{"formula": "Pb2CGe", "sg": "P-4m2", "xc": "PET-OMAD-S (machine-learned potential)", "lowest optical-branch frequency at the BZ center (negative for an imaginary mode) [1/cm]": 50.56}